InSb (indium antimonide), film, in (100) orientation,, around 12 angstroms thick, outermost antimony swapped out for nitrogen by rVV10 -> mean distance to the nearest neighbour 2.480 Å, height between the outermost atoms 8.129 Å, distance from a replaced site to the nearest atom of the rest of the film 2.058 Å
rock-salt hafnium nitride (Fm-3m), (110) facet, film thickness 9.5 Å by DFT-PBEsol -> mean distance to the nearest neighbour 2.182 Å, distance between the film's outermost nuclei 7.794 Å, shortest distance between two atoms 2.138 Å
Pd3Pt2, film, in (100) orientation,, approximately 8 Å thick, {211} in cubic notation, with ruthenium replacing the outermost palladium by DFT-PBE -> mean distance to the nearest neighbour 2.649 Å, height between the outermost atoms 6.774 Å, distance from a replaced site to the nearest atom of the rest of the film 2.601 Å
trigonal CaSb2Zn2 (P-3m1), (10-11) facet, film thickness 10.4 Å by DFT-PBE -> mean distance to the nearest neighbour 2.759 Å, distance between the film's outermost nuclei 7.740 Å, shortest distance between two atoms 2.618 Å
orthorhombic ordered NbAs0.5P0.5 (Imm2), (010) facet, film thickness 5.1 Å by DFT-PBE -> mean distance to the nearest neighbour 2.517 Å, distance between the film's outermost nuclei 3.418 Å, shortest distance between two atoms 2.461 Å
Co2NiSi6 (P-3m1), (11-20) surface, 5.6 Å film by DFT (LDA) -> mean distance to the nearest neighbour 2.269 Å, distance between the film's outermost nuclei 3.829 Å, shortest distance between two atoms 2.253 Å
TaRuNiAl (P4mm), (110) surface, 6.3 Å film by DFT-PBEsol -> mean distance to the nearest neighbour 2.523 Å, distance between the film's outermost nuclei 4.410 Å, shortest distance between two atoms 2.423 Å
GeHfV, film, in (001) orientation,, around 7 Å in thickness, indices relative to the ordered structure's axes, outermost Ge exchanged for As by DFT-PBE -> mean distance to the nearest neighbour 2.642 Å, height between the outermost atoms 4.336 Å, distance from a replaced site to the nearest atom of the rest of the film 2.647 Å
monoclinic NaBiCl4 (sodium tetrachlorobismuthate) (C2/m), two-dimensional (2D) nanosheet, 2 ML by PBE+D3(BJ) -> mean distance to the nearest neighbour 2.728 Å, height between the outermost atoms 8.948 Å, mean spacing of the layers 5.783 Å
monoclinic ordered In0.75Ga0.25Se0.75S0.25 (Pm), two-dimensional (2D) nanosheet, 1 ML by r2SCAN+D3(BJ) -> mean distance to the nearest neighbour 2.522 Å, height between the outermost atoms 5.221 Å, lattice constant a 3.908 Å, lattice constant b 6.770 Å
Al3Sn (I4/mmm), (100) surface, 6.4 Å film by DFT-PBEsol -> mean distance to the nearest neighbour 2.953 Å, distance between the film's outermost nuclei 4.622 Å, shortest distance between two atoms 2.905 Å
ZrIr3, (111) film, about 9 Å thick, with Cd for the outermost Ir by DFT-PBE -> mean distance to the nearest neighbour 2.687 Å, height between the outermost atoms 8.259 Å, distance from a replaced site to the nearest atom of the rest of the film 2.997 Å